Simulation summary

We ran B3LYP-D4/C-PCM on the second intermediate in the aqueous oxidation of the Si-Si bond of Si(OH)3-Si(SiH3)(GeH3)2 (a cluster model of SiGe) by peracetic acid (3 further explicit waters, etchant at 1 mol/L, multistep oxidation; at this point: adduct) and found that its Si(central)–Si(leaving) bond length is 2.366 Å.
When BOC(CF$_{3}$)(CHC(CF$_{3}$)(O))* dissociation to B* + hfac* on the (100) facet of iridium (hfac: hexafluoroacetylacetonate) is calculated with RPBE//rev-vdW-DF2 (remark: not checked against measurements), the reaction energy with each species adsorbed separately is -0.06 eV.
We ran LAK on r²SCAN geometries on an In atom (bonded to 6 O; 3.45 Å from the defect) at interstitial H (charge -1; as a hydroxyl; nearest metals Ga at 2.5 Å, In at 2.7 Å, Ga at 2.7 Å, In at 2.9 Å and Ga at 3.1 Å) in non-crystalline In–Ga–Zn oxide with [In]:[Ga]:[Zn] = 3:1:1 (remark: such values missed their lab check, which had only other elements; a learned potential made the glass; it may ionize in a larger cell; metals trap two of the electrons, and in HSE06 such forms are almost never as stable as charge +1; includes a lasting rearrangement of the glass; the sign means little, as η is near 1) and found that its ¹¹⁵In quadrupolar coupling constant C_Q is 225 MHz.
When a single Bi adatom at an A step (with a square microfacet) of Al(111) is calculated with DFT (PBEsol) (remark: the same calculation in r2SCAN+rVV10 missed its lab check on barriers), the E$_{a}$ for hopping on the upper terrace is 0.160 eV, the E$_{d}$ for hopping along the lower side of the step edge is 0.320 eV, the activation energy for hopping down over the step edge, starting at the upper edge is 0.454 eV, the saddle-point energy for hopping down the step relative to the terrace-diffusion saddle point is 0.279 eV, the activation energy for step descent via the exchange mechanism, starting at the upper edge is 0.369 eV and the Ehrlich–Schwoebel barrier for exchange (step-descent saddle energy minus terrace saddle energy) is 0.193 eV.
We ran PBEsol on rescaled r²SCAN geometries on a free-standing wire, 0.93 nm across and running along [110], of AlTi (#123) (Al$_{6}$Ti$_{6}$ repeat unit of 12 atoms, indices of the 4-atom cell) (remark: a lower magnetic state may have been missed) and found that its electronic density of states at the Fermi energy, N(E$_{F}$) is 0.926 states/(eV atom).
When wurtzite AlN with Be on 25% of the cation sites and Ge on 25% of the cation sites (stress-free, one quasi-random Al24Be12Ge12N48 cell, uniform polarization reversal through the layered hexagonal structure) is calculated with DFT (r2SCAN) (remark: not checked against measurements), the switching barrier E$_{b}$ is 381.3 meV per formula unit, the end-point energy difference of the switching path (final minus initial) at fixed dopant arrangement is 6.2 meV per formula unit and the spontaneous polarisation along c, taken as half the switched charge is 143.4 μC cm⁻².
We ran DFT (r2SCAN) on interstitial Cl in a heterostructure of monoclinic HfO$_{2}$(001) between Ti$_{3}$AlC(001) electrodes (1.9 Å from the outermost electrode layer at interface 1, areal density 7.5×10¹³ cm⁻²) (remark: one site in one model; not checked against measurements) and found that its ΔE$_{f}$ at the gate-electrode Fermi level, Cl$_{2}$ molecules as reference is -1.33 eV.
We ran HSE06 on r²SCAN geometries on an O atom (bonded to 3 Ga; to 2 Ga without the defect; 3.79 Å from the defect) at an O vacancy holding one H (charge +1; as H on metal; the missing O was bonded to 3 Ga; nearest metals Ga at 1.8 Å, Ga at 2.1 Å, Ga at 2.4 Å, Ga at 3.2 Å and Ga at 3.5 Å) in Ga$_{2}$O$_{3}$ in the amorphous phase (remark: such values missed their lab check; a learned potential made the glass) and found that its ¹⁷O C_Q is 5.87 MHz.
When a C atom (bonded to H and 2 C, and to Si and Co of the surface) of intact adsorbed NiCp2 on bare CoSi2(111), ending in a Si-Co-Si trilayer (coverage 0.91 per nm²) is calculated with RPBE ΔSCF on r²SCAN+rVV10 geometries (remark: its lab check passed, but had no case like this; partly dissociated, with a bond stretched by over 18%), the BE(C 1s) relative to the Fermi edge with single-line experimental calibration is 284.44 eV.
We ran HSE06 ΔSCF on r²SCAN geometries on a pair made of Mg incorporated on the B sublattice and C incorporated on the N sublattice in h-BN (#194) (at the measured lattice, charge 0, atom: C with 2 B at 1.47 Å and 1 Mg at 2.11 Å, part of the defect) (remark: such values missed their lab check) and found that its C 1s core-level binding energy shift relative to substitutional C on the N site in charge state -1 is 4.12 eV.
We ran HSE06 on r²SCAN geometries on an H atom (neighbours Zn at 1.69 Å (which has 3 O), Ga at 1.70 Å (3 O); nearest O at 2.59 and 2.82 Å) at an O vacancy holding one H (charge 0; as H on metal; the missing O was bonded to 2 Ga and 2 Zn; nearest metals Zn at 1.8 Å, Ga at 2.1 Å, Zn at 2.6 Å, Ga at 2.8 Å and Zn at 3.1 Å) in amorphous Ga-Zn-O with Ga:Zn = 1:1 (remark: a learned potential made the glass; it may ionize in a larger cell; this form is never the stable one in HSE06) and found that its N$_{s}$↑ − N$_{s}$↓ in the atom's PAW sphere is 0.002 electrons.
When a pair made of F at an interstitial site and Ca incorporated on the Ga sublattice in GaN (global-minimum configuration found for each charge state) is calculated with hybrid DFT (HSE06) (remark: not checked against measurements), the lowest principal value of the elastic dipole tensor for q = -2, E$_{F}$ = E$_{VBM}$ (positive = expansive) is 22.4 eV, the middle eigenvalue of the elastic dipole tensor, charge state -2, E$_{F}$ at the valence band maximum (positive for lattice expansion) is 23.4 eV and the largest elastic dipole eigenvalue at charge -2, Fermi energy at the valence-band maximum (positive if the lattice expands) is 25.6 eV.
We ran TASK on Hf_Ga point defect close to the interface of amorphous HfO$_{2}$ on amorphous InGa$_{3}$Zn$_{2}$O$_{8}$ (at a depth of 2.8 Å in amorphous InGa$_{3}$Zn$_{2}$O$_{8}$ from interface 1, 4-fold coordinated by O) (remark: one site in one model; shallow levels aren't counted; includes a wider rearrangement of the stack) and found that its charge state stable throughout the band gap of amorphous InGa$_{3}$Zn$_{2}$O$_{8}$ is 1 e.
When an O atom (bonded to 3 In at 2.07 to 2.17 Å) in amorphous In-Ga-O with In:Ga = 2:1 (pristine structure from quench run 4) is calculated with LAK on r²SCAN geometries (remark: such values missed their lab check; a learned potential made the glass), the ¹⁷O C_Q is 2.96 MHz.
We ran DFT (r2SCAN) on an O atom (bonded to 1 In and 2 Ga; 2.70 Å from the defect) at an O vacancy with two H 2.1 and 4.1 Å away (charge +2; as one H on metal and a hydroxyl; the missing O was bonded to 1 In and 2 Ga; the metals nearest to the vacant site are Ga at 2.4 Å, In at 2.5 Å, Ga at 2.6 Å, In at 3.2 Å and In at 3.3 Å) in amorphous In-Ga-Zn oxide (In:Ga:Zn = 3:2:1) (remark: such values missed their lab check; a learned potential made the glass; the sign means little, as η is near 1) and found that its ¹⁷O C_Q is 4.09 MHz and its quadrupolar asymmetry parameter η$_{Q}$ is 1.
We ran r²SCAN molecular dynamics on the recoil ejection of Zn from the surface of bare zinc-blende ZnS(110) (Zn atom 0.56 Å below the topmost atom, with 3 Zn-S bonds to the surface, 7.413 eV recoil along the outward surface normal, 1.22 nm² cell, 0 K, single trajectory) and found that its net upward shift of the zinc atom 125.52 fs into the trajectory is 3.52 Å and its net upward shift of the zinc atom 180.72 fs into the trajectory is 4.03 Å.
We ran hybrid DFT (HSE06) on Mg_Hf point defect close to the interface of amorphous HfO$_{2}$ on amorphous SiO$_{2}$ (at a depth of 0.2 Å in amorphous SiO$_{2}$ from interface 2, 7-fold coordinated by O) (remark: one site in one model) and found that its total spin magnetic moment (q = -1) is 1 μ_B, its minimum bond length at the Mg atom (Mg–O bond), charge state -1 is 1.958 Å, its partial charge of the magnesium atom from intrinsic atomic orbitals, charge state -1 is 1.67 e and its maximum on-site spin moment from Hirshfeld partitioning, on O, charge state -1 is 0.66 μ_B.
We ran DFT (r2SCAN) on GaN, layered hexagonal, buckling suppressed by constraint, cation-site dopants Mg (16.7%) and Sn (16.7%) (zero external stress, random alloy modelled by one Ga$_{32}$Mg$_{8}$Sn$_{8}$N$_{48}$ SQS) (remark: the same calculation in HSE06 missed its lab check) and found that its calculated electronic band gap (counting any defect levels) is 0.9 eV.
We ran ωB97X-D3(BJ) on gaseous CH3SiHClSiCl(CH3)CH3 and found that its μ$_{tot}$ is 0.79 D.
We ran rev-vdW-DF2//r²SCAN+rVV10 on HF/fluorinated α-Al$_{2}$O$_{3}$(0001), θ(HF) = 2.9 nm⁻², bridging F before adsorption 15.3 nm⁻² (in-plane supercell area: 1.37 nm2) (remark: a rebuilt layer, which a real surface needn't reach) and found that its modification-induced vacuum level shift, measured against the potential deep inside the slab is -0.09 eV.
We ran r²SCAN ΔSCF on a pair made of Sc incorporated on the Al sublattice and S incorporated on the N sublattice in AlN (charge +1, atom: Sc with 4 N at 2.02 to 2.38 Å and 1 S at 2.42 Å, part of the defect) (remark: such values missed their lab check, which had only other elements) and found that its Sc 2p core-level binding energy shift relative to substitutional Sc on the Al site in charge state 0 is 0.35 eV, its initial-state contribution to the Sc 2p core-level shift relative to substitutional Sc on the Al site in charge state 0 is 0.44 eV and its final-state component of the Sc 2p CLS (vs. Sc_Al with q = 0) is -0.09 eV.
We ran LAK on r²SCAN geometries on an O atom (bonded to 3 Ga at 1.87 to 1.88 Å) in amorphous In-Ga-O with In:Ga = 1:5 (pristine structure from quench run 4) (remark: such values missed their lab check; a learned potential made the glass) and found that its ¹⁷O C_Q is 6.17 MHz.
We ran DFT (r2SCAN) on Mg-doped antipolar o-HfO$_{2}$ (Pbca), Mg on 3.12% of cation sites, 1.56% compensating and 1.56% uncompensated V_O as fractions of O sites (zero external stress, random alloy modelled by one Hf$_{31}$MgO$_{62}$ SQS) (remark: not checked against measurements) and found that its ΔE vs. Pca2_1 is -10.8 meV per formula unit.
We ran DD-r²SCAN + one-dimensional multiphonon theory with HSE06 coupling on Sn on Hf's site next to interstitial H in monoclinic HfO2 (P21/c) (net spin 0 μB at charge -1 and 1 μB at charge -2, in a metastable form at charge -2) (remark: one charge is never the lowest (negative U); the pair isn't bound at some charges; from an extrapolated curve; such values missed their lab check badly, and real capture can be far faster) and found that its electron capture cross section by direct multiphonon emission at 300 K for the defect in charge state -1 is 1.5e-16 cm².
We ran HSE06-D3(BJ)//r²SCAN+rVV10 with a ωB97M-V cluster correction on the reaction Ge-O-H* + TiCl4 → Ge-O-TiCl3* + HCl (next cycle's ligand exchange; following O-H* + GeCl4 → O-GeCl3* + HCl and then O-GeCl3* + H2O → O-GeCl2(OH)* + HCl and then O-GeCl2(OH)* + H2O → O-GeCl(OH)2* + HCl and then O-GeCl(OH)2* + H2O → O-Ge(OH)3* + HCl; the grafted Ge is bonded to one O of the surface) on α-cristobalite SiO2(101) with 4.9 single silanols per nm² (1.63 nm² cell) (remark: not checked against measurements) and found that its adsorption energy E$_{ads}$ of the reactant (negative = exothermic) is -0.90 eV, its energy of the separated products relative to the separated reactants is -0.41 eV, its reaction energy ΔE from non-interacting reactants to adsorbed products, desorption not included is -0.92 eV and its volatile by-product desorption energy is 0.51 eV.
When a pair made of H at an interstitial site and H at an interstitial site in alpha-quartz GeO$_{2}$ (charge +1, spin 1/2, about C1 symmetry, nucleus: H with 1 O at 0.98 Å, part of the defect, 2.47 Å from the atom with the most spin) is calculated with PBEsol on HSE06 geometries (remark: this charge is never the stable one), the ¹H isotropic hyperfine coupling constant is -1.93 MHz, the ¹H dipolar hyperfine coupling T (A∥ = a$_{iso}$ + 2T) is 2.92 MHz and the Voronoi spin population of the atom is 0.004 electrons.
We ran DFT (r2SCAN) on a Ga atom (neighbours O at 1.81, 1.81 and 1.84 Å; H at 1.57 Å; nearest metal Ga at 3.01 Å; 1.57 Å from the defect) at interstitial H (charge -1; as H on metal; nearest metals Ga at 1.6 Å, Ga at 1.8 Å, Zn at 2.8 Å, Ga at 3.1 Å and In at 3.2 Å) in non-crystalline In–Ga–Zn oxide with [In]:[Ga]:[Zn] = 1:4:1 (remark: such values missed their lab check; a learned potential made the glass; usually not the lowest form at this charge; the sign means little, as η is near 1) and found that its ⁷¹Ga C_Q is 5.6 MHz and its quadrupolar asymmetry parameter η$_{Q}$ is 1.
When adsorbed WCl$_{5}$ on fluorinated bixbyite-phase In$_{2}$O$_{3}$(111) with a bridging F density of 3.4 nm⁻² (intact molecule, surface coverage 0.56 nm^-2) is calculated with r²SCAN+rVV10 (remark: partly dissociated, with a bond stretched by over 18%; the gap nearly closes, so it's sensitive to the cell and method; a bond of the surface opens), the net charge of the adsorbed species by Bader partitioning is -0.26 e, the E$_{vac}$(after adsorption) − E$_{vac}$(before adsorption) is 0.51 eV and the unsigned net spin moment of the adsorbate by Hirshfeld population analysis is 0.90 μ_B.
We ran G0W0@ωB97X-D3(BJ)//ωB97X-D3(BJ) on gaseous Fe(iPr-amd)2 (name: bis(N,N'-diisopropylacetamidinato)iron) (remark: not checked against measurements) and found that its ionisation energy of occupied level 25, counted from the highest, degenerate levels grouped is 12.5 eV, its ionisation energy of occupied level 26, counted from the highest, degenerate levels grouped is 12.5 eV, its ionisation energy of occupied level 27, counted from the highest, degenerate levels grouped is 13.1 eV, its ionisation energy of occupied level 28, counted from the highest, degenerate levels grouped is 13.2 eV, its ionisation energy of occupied level 29, counted from the highest, degenerate levels grouped is 13.4 eV and its ionisation energy of occupied level 30, counted from the highest, degenerate levels grouped is 13.4 eV.
When an O atom (neighbours In at 2.04 Å (which has 5 O), In at 2.07 Å (5 O), In at 2.10 Å (5 O); 2.58 Å from the defect) at an O vacancy (charge +2; the missing O was bonded to 3 In and 1 Ga; nearest metals In at 2.4 Å, In at 2.5 Å, Ga at 2.7 Å, In at 2.7 Å and Ga at 3.2 Å) in amorphous In-Ga oxide (In:Ga = 1:1) is calculated with HSE06 ΔSCF on r²SCAN geometries (remark: not checked against measurements; a learned potential made the glass; the structure isn't a minimum in HSE06; without the cell's charged background, about 0.2 eV higher per unit of positive charge), the ΔE$_{B}$(O 1s) with respect to the pristine-film O average is -0.15 eV.
We ran DFT (PBEsol) on polar o-Hf$_{0.25}$Zr$_{0.75}$O$_{2}$ with 6.25% of the cations replaced by Ca and 3.12% of the O sites left vacant as compensation (0 GPa, Zr$_{23}$Hf$_{7}$Ca$_{2}$O$_{62}$ quasirandom supercell, single configuration, single domain, 1-axis on the long axis, 3-axis on the polarization vector as defined from cubic fluorite) (remark: not checked against measurements) and found that its second-order elastic constant C11 is 338 GPa, its second-order elastic constant C22 is 350 GPa, its second-order elastic constant C33 is 355 GPa, its second-order elastic constant C23 is 123 GPa, its second-order elastic constant C13 is 114 GPa and its second-order elastic constant C12 is 140 GPa.
When SiCl$_{4}$(ads) → SiCl$_{3}$(ads) + Cl(ads) on Si-terminated Mo$_{3}$Si(110), N(CH$_{3}$)$_{2}$-precovered at 3.7 nm⁻² (periodic surface cell of 1.35 square nanometres) is calculated with rev-vdW-DF2 (remark: this method missed its lab check on clean surfaces' barriers; the search may have missed a lower arrangement of the layer; DFT didn't follow the whole path), the activation barrier relative to the adsorbed reactant is 1.16 eV and the transition-state energy referenced to the vapour-phase reactant is 0.85 eV.